β-Al₀.₅In₀.₂₅Ga₁.₂₅O₃/β-Ga₂O₃ interface, strained to β-Ga₂O₃ (010)
functional: a dielectric-dependent hybrid with spin–orbit coupling
electron barrier from the first layer into the second: -0.230 eV
theoretical first layer's gap: 5.17 eV
theoretical second layer's gap: 5.04 eV

R-3m Bi2Se3(0001) on Cmcm MgTi2O5(001)
functional: r2SCAN+rVV10
work of separation: 0.338 J/m²
shortest distance across: 2.81 Å
interface dipole: 0.00923 eV

tetragonal CoGa₃ (100) grown on orthorhombic BaTiO₃ (100)
functional: r2SCAN+rVV10
shortest distance across: 1.91 Å
interface dipole: 0.318 eV

rhombohedral RbHoO₂ (0001)/tetragonal Ba₂SnO₄ (001) stack
functional: r2SCAN+rVV10 with HSE06 band edges
remark: 4f levels left out
valence offset (film less substrate): 2.71 eV
conduction offset (film less substrate): 3.35 eV

tetragonal BiKF₄ (space group P4/mmm)
functional: r²SCAN
strain at the best match to Si(001) that keeps its symmetry: 3.3 %
smallest cell that fits Si(001) within 2%: 148 Å²
strain at the best simple match to Si(001) that keeps its symmetry: 3.3 %
strain at the best simple match to Si(001): 3.3 %

tetragonal Ca₃BN₃ (110) grown on rhombohedral MoS₂ (0001)
functional: r2SCAN+rVV10
work of separation: 0.648 J/m²
shortest distance across: 2.97 Å
interface dipole: -2.04 eV

film of amorphous B₀.₆Lu₀.₄O₁.₅ on GaN
functional: r2SCAN with hybrid band edges
remark: a learned potential made the glass; this method failed a lab check: barrier for electrons
electron barrier: 3.19 eV

HfTe₂/monolayer HfS₂ junction
functional: r2SCAN+rVV10
unrelaxed work of separation: 0.232 J/m²
spacing: 3.49 Å
work function of the contact: 4.88 eV
change of vacuum level on adding the sheet: 0.271 eV

TiMnFe4 (space group F-43m)
functional: r²SCAN
bulk modulus: 155 GPa

P-3m1 ZrS2(0001) on P4/nmm NaMgAs(001)
functional: r2SCAN+rVV10 with HSE06 band edges
valence offset (film less substrate): -1.13 eV
conduction offset (film less substrate): -1.22 eV

Mo0.5W0.5Se2 on PbBi2Te4
functional: HSE06 with r2SCAN's spin-orbit shift
theoretical upper sheet's gap: 1.76 eV

monoclinic Ni₃Sn₄ (201̄) grown on rhombohedral CuInO₂ (011̄2)
functional: r2SCAN+rVV10
shortest distance across: 2.06 Å
interface dipole: 0.132 eV

fcc Au (100) grown on cubic CrN (100)
functional: r2SCAN+rVV10
remark: this method failed a lab check: work of separation
work of separation: 1.74 J/m²

Si0.75Ge0.25/Si0.09375Ge0.90625 on Si0.75Ge0.25(001)
functional: HSE06 with spin–orbit coupling
electron barrier from the first layer into the second: 0.299 eV
hole barrier from the first layer into the second: -0.685 eV
theoretical first layer's gap: 1.02 eV
theoretical second layer's gap: 0.634 eV

tetragonal Ga₃Co₄V (space group I4/mmm)
functional: r²SCAN
remark: the magnetic order is undecided
net moment: 0.00 μB per atom

rhombohedral Cs₂O (0001)/rhombohedral Ba₂NF (011̄2) stack, coincidence cell 3
functional: r2SCAN+rVV10 with HSE06 band edges
valence offset (film less substrate): -0.591 eV
conduction offset (film less substrate): -0.162 eV

trigonal SrSb₂O₆ (101̄1)/TiO₂ (101) [P4₂/mnm] stack, coincidence cell 2
functional: r2SCAN+rVV10 with HSE06 band edges
valence offset (film less substrate): -1.34 eV
conduction offset (film less substrate): 0.136 eV

W contact on GaAs (110)
functional: r2SCAN with HSE06 band edges
remark: this method failed a lab check: a barrier's change between two contacts on one III–V crystal; this method failed a lab check: a barrier's change between two nitrides or other such compounds on Si or Ge
electron barrier: 0.368 eV
hole barrier: 0.857 eV
observed: W on GaAs: Schottky barrier for electrons 0.77 eV (298 K, corrected for thermionic-field emission, current-voltage)

hexagonal Bi₂GaLa (space group P6/mmm), (202̄1) surface plane
functional: r2SCAN+rVV10
surface energy: 0.84 J/m²

orthorhombic MgB₄ (001) grown on orthorhombic SnS (100)
functional: r2SCAN+rVV10
work of separation: 1.05 J/m²
shortest distance across: 2.28 Å
interface dipole: 0.308 eV

orthorhombic SrGa₂Te₄ (010) grown on zinc-blende ZnTe (110)
functional: r2SCAN+rVV10
work of separation: 0.317 J/m²
shortest distance across: 2.80 Å
interface dipole: -1.19 eV

F-43m GaP(110) on Pm-3m LaAlO3(110)
functional: r2SCAN+rVV10 with HSE06 band edges
valence offset (film less substrate): 3.40 eV
conduction offset (film less substrate): 0.747 eV

monolayer LaOCl stacked on monolayer GeI₂
functional: r2SCAN+rVV10 with HSE06 band edges
electron barrier from the lower sheet into the upper: 1.43 eV

orthorhombic Fe₃Al₂Si₄ (010) grown on hexagonal Ru (0001)
functional: r2SCAN+rVV10
work of separation: 4.25 J/m²
shortest distance across: 2.33 Å
contact potential: -0.0965 eV